Computed values

When Sr4ZnCdBi4 (space group Cm) (+2.4% biaxial strain in the (001) plane) is calculated with r2SCAN, the computed VBM–CBM gap is 0.27 eV.
We ran PBEsol on AgGa3P2Se2 (space group P-4m2) and found that its wavenumber of the lowest-lying optical phonon at the Brillouin zone centre (negative if imaginary) is 30.27 cm^-1.
We ran PBEsol on TiGeO₄ (space group I4̄m2) (+2.4% biaxial strain in the (001) plane) and found that its out-of-plane strain ε⊥ for the (001) orientation is -2.588 %.
When Ta3W (space group P4/mmm) is calculated with PET-OMAD-S (machine-learned potential), the average volume per atom is 17.0 Å^3/atom.
When BiK₂Cs (space group Fm3̄m) is calculated with PBEsol, the arithmetic mean of the Voigt and Reuss shear moduli is 8.27 GPa, the aggregate Young's modulus Y (VRH) is 20.31 GPa, the stiffness matrix element C11 is 19.74 GPa, the stiffness matrix element C12 is 8.80 GPa and the stiffness matrix element C44 is 10.91 GPa.
We ran PBEsol on InCu₃Mg₂ (space group Cmmm) and found that its N(E) within ~0.2 eV of EF is 0.219 states/eV per atom.
We ran MACE-MPA-0 (machine-learned potential) on Pd₂CaGeSi (space group I4mm) and found that its average volume per atom is 18.3 Å^3/atom.
We ran MACE-MPA-0 (machine-learned potential) on ScGaAl2N4 (space group P3m1) (-0.5% uniaxial strain along [0001]) and found that its average volume per atom is 11.8 Å^3/atom.
When InRh₃ (space group Pm3̄m) is calculated with r2SCAN, the average volume per atom is 15.1 Å^3/atom.
When ordered AgAlS₀.₅Se₁.₅ (space group C2) is calculated with PET-OMAD-S (machine-learned potential), the average volume per atom is 23.1 Å^3/atom.
We ran r2SCAN+rVV10 on B1 gallium arsenide and found that its N(E) within ~0.2 eV of EF is 0.516 states/eV per atom and its average Fermi velocity is 9.305 10⁵ m/s.
When ordered PtAl₀.₂₅Ga₀.₇₅Ge (space group P4̄3m) (+2% uniaxial strain along [001]) is calculated with r2SCAN, the N(E) within ~0.4 eV of EF is 0.289 states/eV per atom, the strain-induced change in total energy is 1.020 meV per atom and the uniaxial stress (tension positive) is 0.968 GPa.